Calculations on ordered GaSb0.75As0.25 (P-43m) with AMSET without the carriers' screening of phonons (r2SCAN's bands fitted to HSE06's, with spin-orbit coupling) yield a rate at which polar phonons scatter electrons in the pure crystal at 900 K of 15.0 per ps, a share of polar phonons in the pure crystal's scattering of electrons at 900 K of 68 % and a conductivity with 10¹⁹ electrons per cm³ at 900 K by AMSET of 558 S/cm.